Computed values

YHOS(010) [P21/m, No. 11], t_film = 5.8 Å
functional: DFT (PBEsol)
CBM depth below vacuum: 2.27 eV

Ga3NPSb(11-20) [P3m1, No. 156], t_film = 3.7 Å
functional: DFT (PBEsol)
CBM depth below vacuum: 3.64 eV

Hg3Zn2Te5(100) [C2, No. 5], t_film = 15.0 Å
functional: optB88-vdW
CBM depth below vacuum: 4.55 eV

MgCuAs(11-20) [P3m1, No. 156], t_film = 6.2 Å
functional: AM05
CBM depth below vacuum: 4.06 eV

MgHg4STe4 [Imm2], (100) surface, 9.1 Å film
functional: optB86b-vdW
CBM depth below vacuum: 4.73 eV

K2CdSnS4(100) [I-4, No. 82], t_film = 18.1 Å
functional: HISS
CBM depth below vacuum: 3.46 eV

CaMoO4 [I41/amd], (110) surface, 7.8 Å film
functional: r2SCAN+rVV10
CBM depth below vacuum: 3.86 eV

GaAlSSe2 [Cc], (010) surface, 23.0 Å film
functional: rMS-RPBEl
CBM depth below vacuum: 3.55 eV

IrBiS(100) [Pca21, No. 29], t_film = 12.3 Å
functional: r2SCAN meta-GGA
CBM depth below vacuum: 4.49 eV

Rb2MgFeH6(11-20) [P-3m1, No. 164], t_film = 11.9 Å
functional: r2SCAN meta-GGA
CBM depth below vacuum: 1.41 eV

LuBiO4(001) [P2/c, No. 13], t_film = 5.4 Å
functional: vdW-DF2
CBM depth below vacuum: 6.29 eV

BaTeO4 [P21/c], (001) surface, 20.3 Å film
functional: sX-LDA
CBM depth below vacuum: 2.66 eV

HgP2 [P43212], (001) surface, 14.7 Å film
functional: DFT-LDA
CBM depth below vacuum: 3.47 eV

Ba2HfS2Se2(001) [I4/mmm, No. 139], t_film = 16.2 Å
functional: r2SCAN meta-GGA
CBM depth below vacuum: 3.84 eV

Ba3Si2As4(001) [C2/c, No. 15], t_film = 6.5 Å
functional: HSE06 hybrid DFT
CBM depth below vacuum: 2.61 eV

CsHgFCl2(010) [P21/m, No. 11], t_film = 9.0 Å
functional: optB88-vdW
remark: doubtful: the cells may differ in a second way, such as a distortion that only some of them made, so their differences needn't come from the stated change
CBM depth below vacuum: 3.66 eV

Li2TlAsS4(100) [I-42m, No. 121], t_film = 16.5 Å
functional: HSE12+SOC
CBM depth below vacuum: 3.90 eV

Zn3Sb2(100) [P-1, No. 2], t_film = 12.7 Å
functional: WC
CBM depth below vacuum: 3.88 eV

Mn2Ta2O7(110) [C2/m, No. 12], t_film = 10.5 Å
functional: r2SCAN meta-GGA
remark: not the ground state
CBM depth below vacuum: 3.32 eV

Si4CGe3(11-20) [P3m1, No. 156], t_film = 9.2 Å
functional: r2SCAN meta-GGA
CBM depth below vacuum: 4.59 eV

In3Ga2PSb4 [R3m], (11-20) surface, 8.8 Å film
functional: HSEsol
remark: doubtful: this k-mesh is coarse for a metal
CBM depth below vacuum: 3.80 eV

HfZrSn2S8(100) [I-4m2, No. 119], t_film = 8.3 Å
functional: r2SCAN meta-GGA
CBM depth below vacuum: 5.40 eV

CoPTe(001) [P213, No. 198], t_film = 11.5 Å
functional: DFT-LDA
CBM depth below vacuum: 4.86 eV

BaCrO4(110) [I41/amd, No. 141], t_film = 8.3 Å
functional: SCAN+rVV10
CBM depth below vacuum: 4.24 eV

BaNiAuP(101) [P4/nmm, No. 129], t_film = 3.7 Å
functional: r2SCAN meta-GGA
CBM depth below vacuum: 4.08 eV

scheelite-type ScVO4(001), t_film = 5.3 Å
functional: DFT-LDA
CBM depth below vacuum: 5.19 eV

DySBr [Pmmn, No. 59], nanosheet, 1L
functional: HSE06+D3(BJ)
remark: doubtful: this k-mesh is coarse for a metal
CBM depth below vacuum: 3.74 eV

CaPb2Br6 [C2/m, No. 12], nanosheet, 1L
functional: HSE06 hybrid DFT
CBM depth below vacuum: 3.53 eV

RhSbSe4 [C2/m, No. 12], nanosheet, N = 4 layers
functional: r2SCAN meta-GGA
CBM depth below vacuum: 4.88 eV

KLaS2(11-20) [R-3m, No. 166], t_film = 4.2 Å
functional: HSE06 hybrid DFT
CBM depth below vacuum: 1.59 eV

LiCl(100) [P42/mnm, No. 136], t_film = 13.1 Å
functional: r2SCAN+D4
CBM depth below vacuum: 1.32 eV

Cs2AuCdO(010) [P21/m, No. 11], t_film = 9.7 Å
functional: DFT (PBEsol)
CBM depth below vacuum: 2.13 eV